DFT results

Task: estimate the r2SCAN+rVV10 result for a 4-atom Ni cluster on Co(0001) (lowest form found, unreacted with the surface) (remark: this method missed its lab check).
Answer: energy gain per atom on clustering of isolated adatoms (positive if clustering is favorable) 0.45 eV, dissociation energy for loss of one atom as an isolated adatom 0.56 eV, E/atom above the bulk metal 0.61 eV, average binding energy per atom of the supported cluster, free-atom reference (positive = bound) 4.24 eV and energy to split into supported clusters of 2 and 2 atoms 1.07 eV

Q: What does LAK give for rhombohedral Lu₃Pt₄ (space group R-3, #148) (r2SCAN structure)?
A: The ballistic conductance per unit area across the (0001) plane is 0.317 ×10¹⁵ S/m², the ballistic conductance per unit area across the (10-10) plane is 0.295 ×10¹⁵ S/m², the ballistic conductance per unit area across the (11-20) plane is 0.296 ×10¹⁵ S/m² and the ballistic conductance per unit area across the (10-11) plane is 0.315 ×10¹⁵ S/m².

Q: What does r2SCAN ΔSCF on r2SCAN+rVV10 geometries give for a Cl atom (in Cl4Si2; bonded to Si, and to Ni of the surface) of reacted Si2Cl6 (split into Cl4Si2 (on Ni and Si) and 2 × Cl (on Si)) on bare NiSi(010), in the setting Pnma, whose b is the shortest axis (coverage 0.89 per nm²) (remark: not checked against measurements; the thin slab distorts; the surface is metastable, as it has a lower form; other products may be lower)?
A: The Cl 2p3/2 CLS vs. Si-bonded Cl in gas-phase Si₂Cl₆ (WF of the adsorbate-free surface added) is -2.69 eV, the initial-state contribution to the Cl 2p3/2 core-level shift relative to Cl bonded to Si in gas-phase Si₂Cl₆, with the work function of the adsorbate-free surface added is -0.21 eV and the final-state term of ΔBE(Cl 2p3/2) vs. Cl bonded to Si in gas-phase Si₂Cl₆, after adding the work function Φ of the adsorbate-free surface is -2.48 eV.

Q: What does HSE06 on r2SCAN geometries give for an O atom (bonded to 2 Ga and 1 Zn; 2.78 Å from the defect) at interstitial H (charge -1; as H on metal; nearest metals Zn at 1.7 Å, Zn at 1.8 Å, Zn at 1.9 Å, Ga at 3.1 Å and Ga at 3.5 Å) in gallium zinc oxide (amorphous, 2 Ga per 1 Zn) (remark: such values missed their lab check; a learned potential made the glass; usually not the lowest form at this charge; includes a lasting rearrangement of the glass)?
A: The ¹⁷O quadrupole coupling C_Q (eQV_zz/h) is 5.82 MHz.

Task: estimate the r2SCAN result for manganese at a Σ = 27 (115)[1-10] symmetrical tilt boundary in an fcc copper bicrystal (substituting for Cu 0.3 Å from the boundary plane, one solute atom per 1.00 nm²) (remark: this method missed its lab check).
Answer: energy change on moving the solute from a substitutional site in bulk Cu to the segregation site 0.01 eV

Task: estimate the r2SCAN result for an O atom (neighbours Ga at 1.87 Å (which has 4 O), Ga at 1.92 Å (3 O), In at 2.32 Å (6 O); 2.63 Å from the defect) at interstitial H (charge -1; as H on metal; nearest metals Ga at 1.6 Å, Zn at 2.0 Å, Ga at 2.8 Å, In at 3.0 Å and Ga at 3.3 Å) in amorphous InGaZnO4 (remark: such values missed their lab check; a learned potential made the glass; usually not the lowest form at this charge; includes a lasting rearrangement of the glass).
Answer: ¹⁷O quadrupole coupling C_Q (eQV_zz/h) 5.15 MHz and ηQ 0.45

Q: What does DD-r2SCAN give for an yttrium-on-lanthanum substitution in A-type lanthanum oxide (net spin 0 μB at charge 0 and 1 μB at charge -1) (remark: such values missed their lab check)?
A: The E_rel (q = 0, from the q = -1 geometry) is 1.09 eV, the dimensionless Huang–Rhys coupling constant S for the defect relaxing in charge state 0 from its charge -1 geometry is 35, the ħΩ (charge 0, 0/-1 configuration coordinate) is 26 meV and the ħΩ (charge -1, 0/-1 configuration coordinate) is 24 meV.

Q: What does HSE06+rVV10 on r2SCAN+rVV10 geometries give for single Ni atom on freestanding InSe monolayer with one Se vacancy in the top Se layer (remark: the same calculation in r2SCAN+rVV10 missed its lab check)?
A: The binding energy at the most stable site, relative to the free atom (positive = bound) is 4.10 eV and the ΔETS for atom permeation, referenced to the gas-phase atom is -1.87 eV.

Q: What does LAK on r2SCAN geometries give for a Zn atom (neighbours O at 1.89, 1.98, 1.99 and 2.14 Å; H at 1.71 Å; nearest metal Zn at 2.77 Å; 1.71 Å from the defect) at interstitial H (charge 0; as H on metal; nearest metals Zn at 1.7 Å, Zn at 1.7 Å, Zn at 2.4 Å, Ga at 3.0 Å and Ga at 3.3 Å) in gallium zinc oxide (amorphous, 1 Ga per 5 Zn) (remark: a learned potential made the glass; this form is never the stable one in HSE06)?
A: The s contribution to the local spin moment in the PAW sphere is -0.011 electrons, the p-electron spin moment of the atom within its PAW sphere is -0.012 electrons and the d-projected spin population within the atomic PAW sphere is 0.108 electrons.

Q: What does ωB97X-D3(BJ) give for gaseous TiMeF⁻ (doublet, anion of: fluoro(methyl)titanium)?
A: The Ti–C distance is 2.150 Å, the Ti–F distance is 1.851 Å and the angle subtended at Ti by C and F is 132 deg.

Task: estimate the r2SCAN+rVV10 result for the reaction [C4H10N]H* + Ru(EtCp)2 → [C4H10N]Ru(EtCp)* + EtCpH (Ru(EtCp)2 = bis(ethylcyclopentadienyl)ruthenium) at a full inhibitor layer of butylamine (bound by BuNH2 → C4H11N*; 1.7 per nm²) on amorphous Si₃N₄, surface groups: 4.3 NH₂/nm² + 4.3 NH/nm² (1.16 nm² cell) (remark: a spectator ligand has slipped on or left its metal; an unconfirmed saddle; one patch of a glass that a learned potential made; other bonds change too; the slab has a lower form).
Answer: TS bond length of the reacting H–C pair 1.32 Å, TS bond length of the reacting Ru–N pair 1.99 Å, TS bond length of the reacting N–H pair 2.38 Å, reacting Ru-C distance at the transition state, shortest of 5 2.12 Å and longest reacting Ru–C bond distance in the transition-state structure, of 5 2.21 Å

Task: estimate the harmonic transition-state theory on optB88-vdW//rev-vdW-DF2 result for N-N bond scission in adsorbed N₂ to give 2 N* on Ru(0001) precovered by 11.8 F nm⁻² (1.02 nm² cell) (remark: the same calculation in rev-vdW-DF2 missed its lab check on clean surfaces' barriers).
Answer: decadic logarithm of the forward rate coefficient in s⁻¹ at 200 °C -25.8, decadic logarithm of the forward rate coefficient in s⁻¹ at 300 °C -19.2, decadic logarithm of the forward rate coefficient in s⁻¹ at 400 °C -14.6, log10 of the reverse reaction rate per site in s⁻¹ at unit coverages and 300 °C -16.1 and base-10 logarithm of the reaction probability per incident gas molecule at 300 °C, if not blocked by the layer -31.6

Task: estimate the scalar-relativistic r2SCAN result for an isolated neutral Ti–In atom pair (lowest electronic state found).
Answer: gap from the lowest to the next electron configuration found with the atoms 1.4 Å apart 0.31 eV, gap from the lowest to the next electron configuration found with the atoms 1.5 Å apart 0.02 eV, gap from the lowest to the next electron configuration found with the atoms 1.6 Å apart 0.02 eV, gap from the lowest to the next electron configuration found with the atoms 1.8 Å apart 0.01 eV, gap from the lowest to the next electron configuration found with the atoms 2 Å apart 0.36 eV and gap from the lowest to the next electron configuration found with the atoms 2.2 Å apart 0.53 eV

Q: What does r2SCAN+rVV10 give for interstitial Pd in h-BN (space group P63/mmc) (remark: the spin is unsure; a lower state may be missing)?
A: The number of unpaired electrons in the +2 charge state is 2, the number of unpaired electrons in the +1 charge state is 1, the number of unpaired electrons in the 0 charge state is 0.0, the number of unpaired electrons in the -2 charge state is 0.0, the μ_Pd in the PAW sphere at defect charge state q = +2 is 1.00 Bohr magnetons and the μ_Pd in the PAW sphere at defect charge state q = +1 is 0.64 Bohr magnetons.

Task: estimate the ωB97X-D3(BJ) result for gaseous TaCl2Br (name: bromodichlorotantalum) (remark: a ground state's spin is unsure).
Answer: tantalum–chlorine distance (centre to ligand) 2.273 Å, Ta–Br distance 2.439 Å, smallest ∠(Br–Ta–Cl) 114 deg, widest Br–Ta–Cl angle 115 deg and angle subtended at Ta by two Cl atoms 131 deg

Task: estimate the r2SCAN+rVV10 result for a surface O atom (bonded to Si, and to C of the adsorbate; 0.2 Å below the adsorbate-free surface's top heavy atom) beside reacted acetone (inserted into a surface Si-O bond) on dehydrated amorphous SiO₂ with strained, exposed Si sites and 1.4 free OH/nm² (coverage 0.69 per nm²) (remark: one small patch, and a learned potential made the glass; the surface is metastable, as it has a lower form; other products may be lower).
Answer: O–Si bond length 1.61 Å and O(surface)-C(adsorbate) bond distance 1.42 Å